lanthanum orthovanadate (space group P2<sub>1</sub>/c, #14), temperature: 900, bands: hse06, doping: 19; r2SCAN's bands fitted to HSE06's (with spin-orbit coupling); band gap E<sub>g</sub> used in the calculation (HSE06 including spin–orbit interaction, overlap counted as negative): 5.15 eV
Y2HfO5 (space group Pnma); r2SCAN meta-GGA; shear modulus μ: 75 GPa; Young's modulus E: 195 GPa
UCa<sub>2</sub>BaN<sub>4</sub> (space group Fmm2, #42); r2SCAN meta-GGA; formation enthalpy: -1.29 eV atom⁻¹
AgSbTe (space group C2/m, #12); Boltzmann equation in r2SCAN+rVV10; mean relative spectral width of the phonon modes at 300 K from Boltzmann transport theory at the r²SCAN level: 23.30 %
ordered SnTe<sub>0.25</sub>S<sub>0.75</sub> (space group Pm, #6); r2SCAN+rVV10; highest principal lattice thermal conductivity (LTC) at 300 K from an r2SCAN phonon BTE calculation: 2.29 W/(m K)
Ag2CdSnSeS3 (space group Pc); r2SCAN+rVV10; bulk elastic modulus: 56 GPa
Ru<sub>5</sub>Zr<sub>4</sub>Y (space group P4/mmm, #123); r2SCAN with the coupling to phonons; Sommerfeld coefficient γ (r2SCAN, SOC-corrected where applicable): 6.77 mJ/(mol K²)
MoNb<sub>3</sub>Te<sub>8</sub> (space group Pm, #6); optB86b-vdW; magnetic moment: 0.00 μB/atom
(113) Bi<sub>4</sub>O<sub>4</sub>Se<sub>3</sub> surface (space group Amm2, #38); r2SCAN+rVV10; surface energy σ: 0.58 J/m²
CrGeSbO<sub>6</sub> (space group P4<sub>2</sub>nm, #102); r2SCAN+U; theoretical density: 6.15 g cm⁻³; energy above the convex hull of competing phases: -1 meV per atom
HgAg<sub>4</sub>Ge<sub>2</sub>S<sub>7</sub> (space group Cc, #9); r2SCAN meta-GGA; theoretical density: 5.24 g cm⁻³; energy above the convex hull of competing phases: 3 meV per atom; atomisation energy per atom: 3.17 eV atom⁻¹ [expt.: density 5.321 g/cm³ (monoclinic, calculated from X-ray cell)]
Pd6Ag3Ge (space group P21/m); r2SCAN meta-GGA; calculated bandgap: 0.00 eV